Simulation summary

α-cristobalite SiO2(101) with 4.9 single silanols per nm², band of the wag of NH2 bonded to Hf (one mode per cell) at the reacting site after the step O-HfI3* + NH3 → O-HfI2(NH2)* + HI (earlier: HfI4 binds at O-H and loses I as HI), 1.6 nm² cell
functional: r2SCAN+rVV10
remark: not checked against measurements; the product may have lower forms; less sure, as it couples to atoms that were held
infrared intensity (per cell, field normal to the surface): 33 km/mol